Q: What does r²SCAN+rVV10 give for Sn5Si3 (P-43m, No. 215) (remark: doubtful: it includes the strain energy of another functional's geometry)?
A: The mixing energy relative to Si and Sn in the Fd-3m structure is 140.1 meV/atom.

Task: estimate the r²SCAN+rVV10 result for Sn7Si (P-43m) (remark: doubtful: it includes the strain energy of another functional's geometry).
Answer: mixing energy relative to Si and Sn in the Fd-3m structure 60.51 meV/atom

Task: estimate the r2SCAN result for SnSi7 (P-43m, No. 215) (remark: doubtful: it includes the strain energy of another functional's geometry).
Answer: mixing energy relative to Si and Sn in the Fd-3m structure 81.19 meV/atom